{"compound": "Al2SiGeTe6", "space_group": "Cm", "method": "TASK", "electron effective mass [electron masses]": 0.52}
{"compound": "HfNb2TiN2", "space_group": "Pm", "method": "DFT-PBEsol", "bulk modulus [GPa]": 231}